First-principles data

Crystal & Space group & System & Method & Result & observed \\
\hline
orthorhombic W$_3$Pd$_{13}$ & Amm2 & - & r²SCAN+D3(BJ) & DOS near E$_F$ (about ±0.4 eV) 0.710 states/eV per atom & - \\
B2 MnPd & - & - & N12 & DOS near E$_F$ (about ±0.4 eV) 0.770 states/eV per atom; maximum atom-resolved spin moment 3.643 Bohr magnetons & MnPd (CuAuI type, P4/mmm): ordered moment 4.4 μB (for Mn, 298 K, neutron diffraction) \\
tetragonal Mg$_4$YPt$_5$ & P4/mmm & neutral Pt-site vacancy (site 1 of 3), cell size N$_{atoms}$ = 40 & r²SCAN+SOC & DOS near E$_F$ (about ±0.4 eV) 0.320 states/eV per atom & - \\
tetragonal NbRuCu & I4mm & Hf at the Nb position, substituted fraction x = 1/9 & rev-vdW-DF2 & DOS near E$_F$ (about ±0.4 eV) 0.632 states/eV per atom & - \\
hexagonal Pt$_3$In$_2$ & P6$_3$/mmc & Sn at the In position (site 1 of 3), substituted fraction x = 1/16 & DFT-PBEsol & DOS near E$_F$ (about ±0.4 eV) 0.224 states/eV per atom & - \\
rhombohedral Zr$_6$TiC$_7$ & R$\bar{3}$m & neutral N interstitial, cell size N$_{atoms}$ = 42 & DFT-PBEsol & DOS near E$_F$ (about ±0.4 eV) 0.217 states/eV per atom & - \\
V2MoAl & P42/mmc & - & BEEF-vdW & DOS near E$_F$ (about ±0.4 eV) 1.220 states/eV per atom & - \\
rhombohedral Sr$_3$LaMgIn$_3$ & R3m & - & DFT-HSE06 & DOS near E$_F$ (about ±0.4 eV) 0.521 states/eV per atom & - \\
trirutile WV$_2$O$_6$ & - & Ta at the vanadium position, substituted fraction x = 1/8 & DFT-PBEsol & DOS near E$_F$ (about ±0.4 eV) 0.477 states/eV per atom; near-E$_F$ spin polarization 31.32 %; total spin magnetic moment of the cell 6.915 Bohr magnetons; maximum atom-resolved spin moment 1.265 Bohr magnetons & - \\
hexagonal ScV$_3$B$_8$ & P6/mmm & neutral Sc-site vacancy, cell size N$_{atoms}$ = 48 & DFT-r2SCAN & DOS near E$_F$ (about ±0.4 eV) 0.301 states/eV per atom & - \\
tetragonal ScPd$_{14}$Ag & P4/mmm & neutral Pd-site vacancy (site 1 of 5), cell size N$_{atoms}$ = 32 & DFT-r2SCAN & DOS near E$_F$ (about ±0.4 eV) 1.086 states/eV per atom & - \\
orthorhombic NiAg$_2$Cu$_5$ & Pmmm & neutral C interstitial, cell size N$_{atoms}$ = 32 & DFT-PBEsol & DOS near E$_F$ (about ±0.4 eV) 0.373 states/eV per atom & - \\
tetragonal BaAu$_2$Ga$_2$ & I4/mmm & neutral H interstitial, cell size N$_{atoms}$ = 25 & DFT-r2SCAN & DOS near E$_F$ (about ±0.4 eV) 0.457 states/eV per atom & - \\
orthorhombic Ba$_2$Cu$_4$GeSb$_3$ & C222 & As at the Sb position (4-fold site), substituted fraction x = 1/9 & DFT-PBEsol & DOS near E$_F$ (about ±0.4 eV) 0.345 states/eV per atom & - \\
1T-TaS$_2$ & P$\bar{3}$m1 & Pb at the Ta position, dopant: Pb, 25% & r²SCAN+D3(BJ) & DOS near E$_F$ (about ±0.4 eV) 0.288 states/eV per atom & - \\
hexagonal Zr$_2$InN & P6$_3$/mmc & B at the N position, substituted fraction x = 1/8 & HSEsol & DOS near E$_F$ (about ±0.4 eV) 0.319 states/eV per atom & - \\